Calculated properties

At the HSE06 level, Be at the Ba position in rhombohedral BaTiO3 shows a lowest stable charge state q of 0.00 e.
At the LAK ΔSCF on r²SCAN geometries level, a Ti atom (bonded to 5 N at 2.03 to 2.12 Å; 2.2 Å from the defect's centre; 2.1 Å into the electrode from the electrode's other outer plane) at an N vacancy (4.2 Å into the electrode from the electrode's outer plane) in a stack of amorphous HfO2 capacitor with TiN(001) electrodes (remark: atoms' shifts narrowly missed their lab check; one small model of the interface; the stack has a lower, rebuilt form) shows a Fermi-level-referenced Ti 2p3/2 binding energy (calibrated with one measured line) of 454.69 eV and a Ti 2p core-level shift relative to the mean binding energy inside the defect-free electrode of -0.37 eV.
At the PBE0-D3(BJ) on r²SCAN+rVV10 geometries level, the reaction Si-O + H2 → Si-H + H-O of one molecule with one Si-O bond in normal-density amorphous SiO2 generated by bond switching (mean value for 3 representative bonds) (remark: the same calculation in r2SCAN+rVV10 missed its lab check on reaction energies; the glass is a bond-switching model) shows an energy change on reaction, starting from the free gas and the gas-free glass (negative when favoured) of 1.47 eV.
At the r²SCAN ΔSCF on HSE06 geometries level, an Al atom (bonded to 3 N at 1.88 to 1.90 Å; 1.9 Å from the defect's centre; 3.6 Å into the Al0.25Ga0.75N from the interface at the N face (000-1) of GaN) at an N vacancy (charge 0; spin moment 1 μB; 4.1 Å into the Al0.25Ga0.75N from the interface at the N face (000-1) of GaN) in a stack of Al0.25Ga0.75N/GaN(0001) with the Al0.25Ga0.75N coherently strained to the substrate (remark: atoms' shifts narrowly missed their lab check; one small model of the interface; the alloy is an ordered stand-in; the mean of any spin-split line; includes a move of the unpaired electrons, which photoemission may not show; the frozen core made Al's shifts 12% off in test molecules) shows an Al 2p core-level shift relative to the mean binding energy inside defect-free Al0.25Ga0.75N of -0.03 eV.
According to HSE06 on r²SCAN geometries, an O atom (bonded to 3 In and 1 Zn; 2.91 Å from the defect) at interstitial H (charge +1; as a hydroxyl; nearest metals Zn at 2.4 Å, In at 2.6 Å, Zn at 2.7 Å, In at 2.7 Å and In at 2.8 Å) in amorphous indium zinc oxide with an atomic In:Zn ratio of 5:1 (remark: such values missed their lab check; a learned potential made the glass) has a C_Q(¹⁷O) of 1.77 MHz.
At the r²SCAN+rVV10//rev-vdW-DF2 level, the decomposition CH3NH2* → CH3* + NH2* on θ-CuAl2(101) with Al/Cu termination (remark: the same calculation in rev-vdW-DF2 missed its lab check) shows a barrier height from the adsorbed reactant to the transition state of 1.78 eV and a saddle-point energy with respect to the gaseous reactant of 0.55 eV.
According to r²SCAN+rVV10, Ti-substituted Pca2₁ HfO2, 12.5% of cation sites (film orientation (111), -2% biaxial strain, single quasi-random Hf28Ti4O64 supercell, lowest unconstrained path located for switching 32 formula units) (remark: not checked against measurements) has a ferroelectric switching barrier of 21.1 meV per formula unit.
At the HSE06 level, interstitial H in amorphous In-Nb oxide (In:Nb = 5:1) (mean over sites, Fermi level at the conduction band minimum, against ½H2) (remark: a learned potential made the glass; not checked against measurements; single trapped electrons weren't searched, and may be lower in hybrids) shows a formation energy at charge +1 of -0.63 eV and an E_f (q = -1, hydride only at q = -1) of 0.97 eV.
According to ωB97M-V//r²SCAN+rVV10, the ligand transfer F* + HI → I* + HF, which hands I to a top Hf atom (originally bonded to 6 F) on amorphous HfF4 (1.39 nm² cell) (remark: not checked against measurements; one site of one small amorphous model) has an energy of adsorption before the reaction step (negative if bound) of -0.46 eV, a ΔE_rxn (separated reactants → separated products) of 0.30 eV, a reaction energy from the separated reactants to the adsorbed products, before desorption of -0.16 eV and an energy of the desorbed gaseous product relative to its adsorbed state of 0.46 eV.
At the transition-state theory on PBEsol level, an individual Bi adatom at the Pt(111) B-step with triangular microfacets (remark: the same calculation in r2SCAN+rVV10 missed its lab check on barriers) shows a hop frequency per pathway on the terrace at 25 °C of 9.2e+07 s⁻¹, a hop frequency per pathway on the terrace at 100 °C of 6.6e+08 s⁻¹, a hop frequency per pathway on the terrace at 250 °C of 6.2e+09 s⁻¹ and a hop frequency per pathway on the terrace at 400 °C of 2.2e+10 s⁻¹.
According to r²SCAN with HSE06 band edges, Cu on Al's site in luzonite Ga3AlAs4 [P-43m] (an ordered alloy, in the growth that favours it most, with chemical potentials relative to the elements of 0 eV for Cu and -1.24 eV for Al) (remark: the defect may not keep this charge in a larger cell; not checked against measurements) has a formation energy in the +2 charge state with the Fermi level at the valence band maximum of 2.26 eV and a formation energy in the +1 charge state with the Fermi level at the valence band maximum of 1.67 eV.
According to r²SCAN, a complex of a H interstitial and a H interstitial in α-quartz GeO2 (charge 0, C2 symmetry, local vibrational mode: the 5th highest of 5, a hindered rotation of H2, far from harmonic, in a phonon gap) (remark: its lab check passed, but had no case like this) has a mode frequency (harmonic) of 357 cm-1.
At the LAK on r²SCAN geometries level, an O atom (bonded to 3 In and 1 Zn; 4.00 Å from the defect) at an O vacancy with one H 4.0 Å away (charge -1; as H on metal; the missing O was bonded to 1 In, 1 Ga and 1 Zn; the metals nearest to the vacant site are Ga at 1.4 Å, In at 1.7 Å, Zn at 2.2 Å, Zn at 3.3 Å and In at 3.5 Å) in amorphous-phase InGaZnO4 (remark: such values missed their lab check; a learned potential made the glass; metals trap two of the electrons, and in HSE06 such forms are almost never as stable as charge +1) shows a C_Q(¹⁷O) of 2.07 MHz.
At the LDA level, rock salt Al0.75Sc0.25N with As on 8.33% of the anion sites (zero pressure, one Al36Sc12N44As4 SQS) (remark: not checked against measurements) shows a unit-cell dimension a of 4.287 Å.
According to BEEF-vdW on rev-vdW-DF2 geometries, an ordered monolayer of the phosphonic acid C4H11O3P (R-PO(OH)2 → RPO3H* + H*, R = butyl, H* on a surface anion) on uncovered β-Ga2O3 (010) surface (2.91 molecules per square nanometre, with 2 in the computational cell) (remark: not checked against measurements; the uncoated surface has a lower, rebuilt form; protons moved, so the layer isn't quite the equation's product; includes a rearrangement of the surface) has a ΔE_rxn per molecule (vs uncoated surface + gas, negative if favourable) of -3.38 eV.
At the optB88-vdW//rev-vdW-DF2 level, NH2 on the (111) surface of iridium precovered with 2.9 PF3 species per nm² (A = 1.03 nm²) (remark: the same calculation in rev-vdW-DF2 missed its lab check on clean surfaces) shows a formation energy relative to NH3(g) and H2(g) of -0.45 eV and a ΔΔE_ads vs. clean surface (positive = weaker binding) of 0.02 eV.